DFT results

In5PAs2Sb2 (Cm, No. 8) by PET-OMat-S (machine-learned potential) (remark: without LO-TO splitting) → maximum zone-center phonon frequency (no LO-TO splitting) 279 cm^-1
TiZr2Se6 (Immm, No. 71) by MACE-MPA-0 (machine-learned potential) (remark: without LO-TO splitting) → maximum zone-center phonon frequency (no LO-TO splitting) 186 cm^-1
TaNbC2 (P-6m2, No. 187) by PET-OMAD-S (machine-learned potential) (remark: without LO-TO splitting) → maximum zone-center phonon frequency (no LO-TO splitting) 675 cm^-1
barium ditelluride (I4/mcm, No. 140) by PET-OMAD-S (machine-learned potential) (remark: without LO-TO splitting) → maximum zone-center phonon frequency (no LO-TO splitting) 171 cm^-1